Calculations on HF-modified AlN(0001) (2.0 HF adsorbed per nm², top Al initially 75% OH-capped and 25% H2O-capped) (1.00 nm² cell) with RPBE//r²SCAN+rVV10 (remark: a rebuilt layer, which a real surface needn't reach; the polar slab has an unscreened field; the starting surface has a lower form) yield a shift of the vacuum level from the unmodified surface (against the potential deep in the slab) of 0.86 eV.
With r²SCAN+rVV10, we obtain for initially bare Si0.5Ge0.5(100), with buckled dimers (p(2×2)), after adsorbing 1.6 H per nm² (1.23 nm² cell) (remark: one random arrangement of the alloy; this method missed its lab check on level shifts) a shift of the vacuum level from the unmodified surface (against the potential deep in the slab) of -0.07 eV.
With rev-vdW-DF2//r²SCAN+rVV10, we obtain for initially bare tetragonal SrTiO3(001), TiO2-ended, after replacing 5.0 O per nm² by 2 Cl each (1.21 nm² cell) (remark: a rebuilt layer, which a real surface needn't reach) a shift of the vacuum level from the unmodified surface (against the potential deep in the slab) of 0.79 eV.
Calculations on α-quartz SiO2(10-10) with 7.6 vicinal silanols per nm², after replacing 7.6 OH per nm² by F (1.31 nm² cell) with HSE06//r²SCAN+rVV10 yield a shift of the vacuum level from the unmodified surface (against the potential deep in the slab) of 0.93 eV.
With rev-vdW-DF2//r²SCAN+rVV10, we obtain for the fluorinated anatase TiO2 (101) surface bearing 5.2 terminal F/nm² and 5.2 bridging F/nm², after 0.9 O/nm² were each substituted by 2 F (1.16 nm² cell) (remark: a rebuilt layer, which a real surface needn't reach) a shift of the vacuum level from the unmodified surface (against the potential deep in the slab) of -0.25 eV.
With r²SCAN+rVV10, we obtain for N adsorbed on clean InP(110), coverage 1.4 nm⁻² (1.47 nm² cell) (remark: a rebuilt layer, which a real surface needn't reach; this coverage is unstable against its neighbours, or a lower structure was missed; this method missed its lab check on level shifts) a shift of the vacuum level from the unmodified surface (against the potential deep in the slab) of 0.30 eV.
With HSE06//r²SCAN+rVV10, we obtain for HBr/m-WO3(001) at a coverage of 2.8 HBr per nm², starting from the clean surface (1.08 nm² cell) a shift of the vacuum level from the unmodified surface (against the potential deep in the slab) of 0.11 eV.
With rev-vdW-DF2//r²SCAN+rVV10, we obtain for the (11-20) face of 4H-SiC, initially bare, after uptake of 3.7 S per square nanometre (1.07 nm² cell) (remark: r2SCAN+rVV10 missed its lab check on level shifts) a shift of the vacuum level from the unmodified surface (against the potential deep in the slab) of -0.06 eV.
Calculations on Al2O3 (amorphous, initially bare) after HBr adsorption to a surface coverage of 2.7 per square nanometer (1.11 nm² cell) with RPBE//r²SCAN+rVV10 (remark: a rebuilt layer, which a real surface needn't reach; one patch of a glass that a learned potential made) yield a shift of the vacuum level from the unmodified surface (against the potential deep in the slab) of 0.05 eV.
Calculations on S adsorbed on clean Si(100)-p(2×2) with tilted dimers, 13.5 atoms/nm² (1.18 nm² cell) with rev-vdW-DF2//r²SCAN+rVV10 (remark: a rebuilt layer, which a real surface needn't reach; r2SCAN+rVV10 missed its lab check on level shifts) yield a shift of the vacuum level from the unmodified surface (against the potential deep in the slab) of 0.32 eV.
Calculations on (010)-oriented α-phase MoO3 (initially adsorbate-free) with 2 F substituted per O removed, at 3.1 O removed per nm² (1.29 nm² cell) with HSE06//r²SCAN+rVV10 (remark: the slab may be too thin) yield a shift of the vacuum level from the unmodified surface (against the potential deep in the slab) of -0.23 eV.
With rev-vdW-DF2//r²SCAN+rVV10, we obtain for HBr-covered rutile SnO2(110) (3.1 HBr/nm², initially bare) (1.29 nm² cell) (remark: sensitive to the slab's thickness) a shift of the vacuum level from the unmodified surface (against the potential deep in the slab) of -0.14 eV.
Calculations on the initially bare hexagonal La2O3(0001) surface with 2 Br in place of each of 1.7 O per nm² (1.20 nm² cell) with r²SCAN+rVV10 yield a shift of the vacuum level from the unmodified surface (against the potential deep in the slab) of 1.40 eV.
With RPBE//r²SCAN+rVV10, we obtain for F-exchanged Ge(111):H (one H per top Ge atom) with 0.8 H per nm² converted to F (1.25 nm² cell) (remark: r2SCAN+rVV10 missed its lab check on level shifts) a shift of the vacuum level from the unmodified surface (against the potential deep in the slab) of 0.29 eV.